DFT results

compound & symmetry & system & functional & work function [eV] \\
\hline
Y$_{8}$C$_{3}$O$_{2}$ & C2/m, No. 12 & (110) surface & r2SCAN & 3.09 \\
inverse perovskite Eu$_{3}$PbO & - & (211) surface & r2SCAN & 2.58 \\
Zr6Ni2N & C2/m & (001) surface, no spin & PBEsol & 3.17 \\
Hf$_{3}$CuGa$_{3}$ & Cmcm, No. 63 & (001) surface & r2SCAN & 4.28 \\
Ti$_{3}$N & R$\bar{3}$c, No. 167 & (11$\bar{2}$6) surface & r2SCAN & 3.32 \\
Zr$_{3}$Si & P4$_{2}$/n, No. 86 & (111) surface & PBEsol & 3.62 \\
Y$_{3}$Ni$_{2}$Ga$_{9}$ & Immm, No. 71 & (031) surface, without spin polarization & r2SCAN & 3.75 \\
L12 Pt$_{3}$In & Pm$\bar{3}$m, No. 221 & (211) surface & r2SCAN & 4.85 \\
Ho$_{2}$RuIr$_{3}$ & P6$_{3}$/mmc, No. 194 & (0001) surface & r2SCAN & 2.87 \\
NaCd & Fd$\bar{3}$m, No. 227 & (110) surface & r2SCAN & 3.08 \\
SbTe$_{2}$ & P$\bar{3}$m1, No. 164 & (01$\bar{1}$1) surface & r²SCAN+D4 & 4.76 \\
ScHf5N5 & C2/m & (010) surface & LDA & 2.95 \\
Mg$_{5}$Ag$_{3}$ & I4/mcm, No. 140 & (111) surface & r2SCAN & 3.80 \\
HfZr2C2 & C2/c & (10-1) surface & r2SCAN & 3.23 \\
CaPdCu & Pnma, No. 62 & (101) surface & r2SCAN & 2.79 \\
MnCo2 & P-3m1 & (10-11) surface & r2SCAN & 4.12 \\